DFT results

Ac₂SnTe in I4₁/amd / r2SCAN / ρ 7.36 g/cc / signed distance to the hull of all other phases (positive above) -22 meV per atom / cohesive energy (E_coh) 4.55 eV atom⁻¹ / DOS(E_F) 0.12 per eV per atom
Rh₃Sn₂Si in P1 / r2SCAN / ρ 9.91 g/cc / signed distance to the hull of all other phases (positive above) 115 meV per atom / cohesive energy (E_coh) 5.10 eV atom⁻¹ / DOS(E_F) 0.18 per eV per atom
Ba₁₆HgMn₇I₄₈ in P-1 / r2SCAN+U+rVV10, without spin-orbit coupling, at 300 K / DOS effective mass of electrons m_de 6.44 m_0 / hole density-of-states effective mass 5.14 m_0
AgIn₄GaSe₈ in P-42m / r2SCAN+rVV10 / theoretical minimum direct band gap 0.83 eV
CaPd₂Au₄ in I4/mmm / r2SCAN / E_form -0.46 eV atom⁻¹
NaCu₁₅Al₁₆Se₂₄S₈ in P1 / B3LYP / net magnetization 0.00 μB per atom
TbCoC2 in Amm2, (211) surface, no spin / r2SCAN / surface energy σ 1.90 J m⁻²
TlEr₃Te₂ in C2/m / HSE06 (remark: 4f levels left out) / theoretical bandgap 0.00 eV
CeRhAl₄Si₂ in P4/mmm / r2SCAN, with faces that a learned potential relaxed and DFT didn't / formation energy of a 5 nm nanoparticle from MLIP-relaxed slabs (no DFT relaxation) -0.482 eV atom⁻¹
Be₇FeAl₈Si₈N₂₄ in P1 / r2SCAN / shear modulus of elasticity 145 GPa / modulus of elasticity 357 GPa
CdAlSbTe in R3m / r2SCANh / E_form -0.44 eV atom⁻¹
Y₅Al₂O₂ in Imma / r2SCAN / net magnetization 0.00 μB per atom
MgOsO₄ in Cmmm / r2SCAN / theoretical minimum direct band gap 0.45 eV
K₂MgCl₄ in I4/mmm / r2SCAN+rVV10 / shear modulus of elasticity 13 GPa / modulus of elasticity 33 GPa
alpha′-europium(II) orthosilicate, (1 0 1)-oriented surface / r2SCAN / E_ad (intact H₂, r2SCAN) -0.13 eV
chalcopyrite copper aluminium ditelluride / r2SCAN+rVV10 / ε_static (point-charge screening) 10.1
CoSn-type PtTl, (0001)-oriented surface / r2SCAN / E_vac − E_F 3.79 eV
Ag₂CdSnSe₂S₂ in C2, point defect Ge_S / the study of a defect (r2SCAN+rVV10, along one configuration coordinate) / full width at half height of the defect luminescence band at 300 K 0.22 eV / total Huang-Rhys (HR) factor of the defect centre 8.8
Hg₄MnTe₄S in I-4 / r2SCAN+rVV10 / volume 31.9 A^3/atom
PtAu₂ in I4/mmm, (1 0 3)-oriented surface / the study of adsorption in HSE06 (starting from r2SCAN's structures) / E_ads(H) from HSE06 -0.581 eV / CO adsorption energy (HSE06) -1.72 eV / HSE06-calculated ΔE_H* − ΔE_CO* 1.14 eV
Ca3SbBO3 in P63/mmc / the study of doping limits (r2SCAN, against HSE06's band edges) / E_pin(p-type) − E_VBM -0.16 eV
CeInSb₂ in C222₁ / r2SCAN+rVV10 (remark: with most of the surface rearranged) / elongation ratio of the Wulff shape 1.04 / equilibrium crystal shape (ECS) flatness 1.018 / Wulff area fraction of the main facet family 23 % / Wulff-averaged surface energy 0.84 J m⁻² / ΔE_f (5 nm particle) -0.564 eV atom⁻¹ / particle sphericity from the Wulff construction 0.95
B in Pnnm, zinc on a lattice site / the study of a defect (r2SCAN, against HSE06's band edges) / energy of formation of the defect with the Fermi energy at the gap centre, in the growth limit that favours it 2.83 eV
LiMg6NiO8 in I4/mmm / r2SCAN+U / volume 9.1 A^3/atom